| Formula | Symmetry | System | Theory | Remark | Result |
|---|---|---|---|---|---|
| Li3PTeSe3 | Cm | +1.5% biaxial strain parallel to (100), zero out-of-plane strain | r²SCAN | - | static k value 8.8 |
| VCrB4 | Pmmm | - | GGA-PBEsol | - | mean atomic volume 7.6 Å³/atom |
| LaCuAl3 | Fmm2 | - | HSE | - | density of electronic states g(E) within roughly 0.4 eV on either side of the Fermi level 0.241 states/eV per atom |
| Sc3In3Ga2N8 | P2/m | (010)-plane biaxial strain: +2.4% | r²SCAN | - | computed direct band gap 1.725 eV |
| Cs2K2CdP2 | R-3m | - | SCAN | - | CBM effective mass 0.32 m0 |
| HgIn4Sb4S | R3m | - | AM05 | - | enthalpy of formation -0.16 eV/atom |
| AlRhF6 | R-3 | +3% uniaxial strain along [1-100] | B3PW91 | - | computed band gap 4.46 eV |
| Mg3CdHg2Se6 | C2/m | - | GGA-PBEsol | doubtful | static k value 9.8 |
| InAlPSb | R3m | +2.4% uniaxial strain along [1-100], other dimensions held | PBEsol0 | - | computed band gap 0.62 eV |
| ZnWS4 | C2/c | - | B1WC | - | computed direct band gap 0.498 eV |
| SnCd2Zn2Te5 | R3m | - | GW (G₀W₀@r²SCAN) | - | computed direct band gap 1.624 eV |
| CsNO2 | Imm2 | - | HSE | - | computed direct band gap 4.615 eV |